Within GGA-PBE, the (11-20) surface of AuCu2 (P-3m1) (5.6 Å film) (remark: doubtful) is found to have a density of states within about 0.2 eV of the Fermi level of 0.440 states/eV per atom. Within GGA-PBEsol, a (110)-oriented surface of Ti (Fm-3m, cubic) (22.9 Å thin film) is found to have a density of states within about 0.2 eV of the Fermi level of 1.622 states/eV per atom. Within r²SCAN, the (010) surface of CoNiGeSi (Pmc21) (5.8 Å film) is found to have a density of states within about 0.2 eV of the Fermi level of 0.405 states/eV per atom. A (110)-oriented surface of Co1 Fe2 Ni1 (P4/mmm, tetragonal) (8.1 Å thin film) was studied in r²SCAN (remark: doubtful: the cells may differ in a second way, such as a distortion that only some of them made, so their differences needn't come from the stated change), where its density of states within about 0.2 eV of the Fermi level equals 0.529 states/eV per atom, its spin polarisation near the Fermi level equals -54.46 % and its largest spin moment on one atom equals 3.054 μB. Within WC, a slab model of the (0001) surface of Ag (≈14 Å thick, Ag → In substitution at the outermost Ag sites) is found to have a density of states within about 0.2 eV of the Fermi level of 0.331 states/eV per atom. A (10-10)-oriented surface of Bi1 Pd1 (P6₃/mmc, hexagonal) (11.1 Å thin film) was studied in GGA-PBEsol (remark: doubtful), where its density of states within about 0.2 eV of the Fermi level equals 0.640 states/eV per atom. Within r²SCAN, B8 Fe1 Mn1 (P2/m, monoclinic) (remark: doubtful) is found to have a density of states within about 0.2 eV of the Fermi level of 0.158 states/eV per atom and a spin polarisation near the Fermi level of -26.17 %. Within LDA, a (10-11)-oriented surface of Ge1 Sb2 Te4 (R-3m, rhombohedral) (3.8 Å thin film) is found to have a density of states within about 0.2 eV of the Fermi level of 0.491 states/eV per atom. Within LDA, a (110)-oriented surface of zinc-blende NbN (F-43m, cubic) (11.8 Å thin film) is found to have a density of states within about 0.2 eV of the Fermi level of 0.546 states/eV per atom. A (10-10)-oriented surface of Pt1 Sn2 Zn1 (P-3m1, trigonal) (3.8 Å thin film) was studied in GGA-PBEsol, where its density of states within about 0.2 eV of the Fermi level equals 0.618 states/eV per atom. Within GGA-PBE, a (0001)-oriented surface of O3 Ti2 (R-3c, rhombohedral) (9.2 Å thin film) is found to have a density of states within about 0.2 eV of the Fermi level of 0.985 states/eV per atom. A (110)-oriented surface of L10 CoNi (P4/mmm, tetragonal) (5.1 Å thin film) was studied in LDA, where its density of states within about 0.2 eV of the Fermi level equals 1.618 states/eV per atom, its spin polarisation near the Fermi level equals -79.47 % and its largest spin moment on one atom equals 1.843 μB. Ag2 Mg1 (Immm, orthorhombic) was studied in r²SCAN, where its density of states within about 0.2 eV of the Fermi level equals 0.275 states/eV per atom and its mean Fermi velocity equals 13.03 10⁵ m/s. Within GGA-PBEsol, a free-standing 2D crystal of S1 Se1 Ti1 (P3m1, trigonal) (number of layers: 2) is found to have a density of states within about 0.2 eV of the Fermi level of 0.251 states/eV per atom. A (110)-oriented surface of C5 Hf4 Nb1 (I4/mmm, tetragonal) (9.1 Å thin film) was studied in GGA-PBEsol, where its density of states within about 0.2 eV of the Fermi level equals 0.210 states/eV per atom. The (110) surface of TiCu2Al (P4mm) (6.2 Å film) was studied in r²SCAN, where its density of states within about 0.2 eV of the Fermi level equals 0.688 states/eV per atom. Within GGA-PBEsol, a (100)-oriented surface of Ca1 Ge2 Ni2 (I4/mmm, tetragonal) (4.0 Å thin film) is found to have a density of states within about 0.2 eV of the Fermi level of 0.689 states/eV per atom. A (10-10)-oriented surface of Al1 C1 Cr1 Ti1 (P-3m1, trigonal) (10.3 Å thin film) was studied in r²SCAN (remark: doubtful), where its density of states within about 0.2 eV of the Fermi level equals 0.795 states/eV per atom. A (110)-oriented surface of ordered NiGe₀.₅Si₀.₅ (Pmm2, orthorhombic) (9.1 Å thin film) was studied in GGA-PBE, where its density of states within about 0.2 eV of the Fermi level equals 0.287 states/eV per atom. Within GGA-PBE, a (100)-oriented surface of As1 Cr1 P1 (C2/m, monoclinic) (3.6 Å thin film) (remark: doubtful) is found to have a density of states within about 0.2 eV of the Fermi level of 0.840 states/eV per atom. Within GGA-PBEsol, a (110)-oriented surface of blue gold (AuIn₂) (4.6 Å thin film) (remark: doubtful) is found to have a density of states within about 0.2 eV of the Fermi level of 0.537 states/eV per atom. The (11-20) surface of NiPt (R-3m) (5.4 Å film) was studied in LDA, where its density of states within about 0.2 eV of the Fermi level equals 1.889 states/eV per atom, its spin polarisation near the Fermi level equals -67.36 % and its largest spin moment on one atom equals 0.908 μB. A free-standing 2D crystal of Mo1 Nb1 Se4 (Cm, monoclinic) (1L nanosheet) was studied in LDA, where its density of states within about 0.2 eV of the Fermi level equals 0.638 states/eV per atom. Within GGA-PBE, a (110) film of Mo (about 9 Å thick, with W for the outermost Mo) is found to have a density of states within about 0.2 eV of the Fermi level of 0.750 states/eV per atom. A (110)-oriented surface of B2 YRh (Pm-3m, cubic) (4.8 Å thin film) was studied in GGA-PBEsol, where its density of states within about 0.2 eV of the Fermi level equals 0.568 states/eV per atom. Within GGA-PBE, a (001)-oriented surface of In1 Na1 (Fd-3m, cubic) (7.4 Å thin film) is found to have a density of states within about 0.2 eV of the Fermi level of 0.650 states/eV per atom. A free-standing 2D crystal of Cd1 S3 Sn1 (R3m, rhombohedral) (number of layers: 3) was studied in LDA, where its density of states within about 0.2 eV of the Fermi level equals 0.269 states/eV per atom. Within GGA-PBEsol, a (11-20)-oriented surface of Cu1 Ge1 La1 (P6₃/mmc, hexagonal) (8.6 Å thin film) (remark: doubtful) is found to have a density of states within about 0.2 eV of the Fermi level of 0.478 states/eV per atom. Within GGA-PBEsol, C3 Nb1 Ta2 (P-3m1, trigonal) is found to have a density of states within about 0.2 eV of the Fermi level of 0.319 states/eV per atom. Within PBE+D3(BJ), a free-standing 2D crystal of Ga1 In2 Se4 (P3m1, trigonal) (1L nanosheet) is found to have a density of states within about 0.2 eV of the Fermi level of 0.439 states/eV per atom. A (110)-oriented surface of fcc Cu (3.8 Å thin film) was studied in LDA (remark: doubtful), where its density of states within about 0.2 eV of the Fermi level equals 0.356 states/eV per atom. Within GGA-PBE, a (110)-oriented surface of Mg1 Pb1 (P4/mmm, tetragonal) (10.4 Å thin film) is found to have a density of states within about 0.2 eV of the Fermi level of 0.493 states/eV per atom.